crystal	symmetry	case	functional	result
Ru2CuAl	No. 123	-	PET-OMat-S (machine-learned potential)	Hill-averaged shear modulus G_H 83.66 GPa; VRH Young's modulus 220.5 GPa; elastic constant C11 361.1 GPa; elastic constant C12 69.00 GPa; elastic constant C13 176.1 GPa; elastic constant C33 250.1 GPa
ordered Ti0.75Zr0.25S0.75Se1.25	No. 8	at 4 GPa	r2SCAN+D3(BJ)	longest S bond length in the first coordination shell 2.499 angstrom; relative volume variation -8.247 %